Formula; Symmetry; System; Theory; Remark; Result
Al4NP2As; Pmm2; -; GFN1-xTB (tight binding); -; lowest zone-center optical phonon frequency (negative if imaginary) 67.43 cm^-1
Hf2CN; I41/amd; -; r²SCAN; -; average volume per atom 12 Å³ per atom
Cu2MgSiSe2Te2; Fmm2; -; GGA-PBEsol; without LO-TO splitting; top zone-centre optical mode 374 cm^-1
Ni2Cu3; P-3m1; -; MACE-MPA-0 (machine-learned potential); -; lowest zone-center optical phonon frequency (negative if imaginary) 63.75 cm^-1
YAlCO; R-3m; -; r²SCAN; -; E_f -1.9 eV per atom
LaTiP2; R-3m; -; r²SCAN; -; calculated E_gap 0.0 eV
V2MnFe; Fm-3m; -; revTPSS; -; magnetic moment 0.1 Bohr magnetons per atom
Ba2ZnCd3Ge4; C222; -; GGA-PBEsol; -; calculated E_gap 0.0 eV
NaBiF4 (sodium bismuth fluoride); P4/mmm; -; LDA; -; "hole effective mass mh* harmonically averaged over directions 2.132 mₑ; G_VRH 29.79 GPa; aggregate Young's modulus Y (VRH) 78.76 GPa; c11 142.9 GPa; c12 58.92 GPa"
Al2Ga2N3P; Cm; -; r²SCAN; -; "hole effective mass mh* harmonically averaged over directions 0.366 mₑ; maximum phonon frequency at Γ (simulation cell) 635.9 cm^-1; enthalpy of mixing ΔH_mix from the Cm end members Ga4N3P and Al4N3P -30.46 meV/atom"
CdHgZn2Te4; Amm2; -; PET-OMat-S (machine-learned potential); -; "G_VRH 17.02 GPa; aggregate Young's modulus Y (VRH) 44.39 GPa; isotropic Poisson ratio (VRH) 0.304; longitudinal acoustic velocity (polycrystalline average) 3.171 km s⁻¹; transverse acoustic velocity vT in polycrystalline form 1.682 km s⁻¹; Debye temperature from elastic wave velocities 174.6 K"
ZrSe2I2; C2/m; ε_biax = +2% in the (001) plane; r2SCAN+D3(BJ); -; "unit cell dimension a 7.443 Å; b 13.03 Å; lattice parameter c 7.449 Å; ρ 4.953 g/cc; mean nearest-neighbour distance 2.671 Å; minimum distance from Zr to its nearest neighbors 2.747 Å"
NiCoO2; R-3m; -; HSE; -; average volume per atom 9 Å³ per atom
Mg6CuAg; I4/mmm; -; GGA-PBEsol; -; lowest zone-center optical phonon frequency (negative if imaginary) 53.71 cm^-1
Sc2ZnAl3; R-3m; -; LDA; -; density of states N(E) averaged over approximately EF ± 0.2 eV 0.737 states/eV per atom
CsLiCdTe2; I-4m2; -; r²SCAN; -; electron band mass 0.21 mₑ